DFT results

Formula	Symmetry	Case	Theory	Result
CoPdSn4	P4/mmm, no. 123	lattice parameters set to CoNiSn4 values	PBEsol	average DOS within approximately ±0.2 eV of the Fermi level 0.368 states/eV per atom
RuNiGe4	R-3m, no. 166	uniaxial strain ∥ [11-20]: -1%	r2SCAN	average DOS within approximately ±0.2 eV of the Fermi level 0.429 states/eV per atom
SiC	Cm, no. 8	-	TPSS	average DOS within approximately ±0.2 eV of the Fermi level 0.109 states/eV per atom
MgCu2O3	P3m1, no. 156	pressurized to 16 GPa	PBE	average DOS within approximately ±0.2 eV of the Fermi level 0.805 states/eV per atom
Be2YNbSi2	P-3m1	+1% biaxial strain in the (0001) plane	r2SCAN	average DOS within approximately ±0.2 eV of the Fermi level 0.194 states/eV per atom
TiReSe4	P-6m2	-	PBE+D3(BJ)	average DOS within approximately ±0.2 eV of the Fermi level 0.678 states/eV per atom; spin polarization around the Fermi energy 23.72 %; highest spin moment of any atom 0.262 μB
fcc Hf	-	-	rSCAN	average DOS within approximately ±0.2 eV of the Fermi level 1.405 states/eV per atom; Fermi velocity averaged over the Fermi surface 4.592 10⁵ m/s
CuZnAs	F-43m, no. 216	(001) plane strained biaxially by +1%	PBE+D3(BJ)	average DOS within approximately ±0.2 eV of the Fermi level 0.112 states/eV per atom
PtSn4	Ccce	-1.5% biaxial strain in the (001) plane	LDA	average DOS within approximately ±0.2 eV of the Fermi level 0.283 states/eV per atom; strain-induced change in total energy 4.962 meV/atom; ⟨σ_∥⟩ (tension positive) -2.518 GPa
TaVFe2	P4/mmm, no. 123	-	PBEsol	average DOS within approximately ±0.2 eV of the Fermi level 0.977 states/eV per atom; Fermi velocity averaged over the Fermi surface 2.689 10⁵ m/s; spin polarization around the Fermi energy -14.05 %; highest spin moment of any atom 0.235 μB
LaFe2P2	I4/mmm, no. 139	-	PBEsol	average DOS within approximately ±0.2 eV of the Fermi level 0.695 states/eV per atom; unscreened plasma energy averaged over polarisation directions 4.062 eV; ħω_p,ab 3.566 eV; free-carrier plasma energy in the c direction 4.906 eV; (ρλ)_avg over directions 11.22 10⁻¹⁶ Ω m²; resistivity–mean free path product in the basal plane 14.30 10⁻¹⁶ Ω m²
TiMo	Cmmm, no. 65	(001) plane strained biaxially by +1%	PBE	average DOS within approximately ±0.2 eV of the Fermi level 1.168 states/eV per atom; Fermi velocity averaged over the Fermi surface 4.482 10⁵ m/s; strain-induced change in total energy 2.022 meV/atom; ⟨σ_∥⟩ (tension positive) 2.367 GPa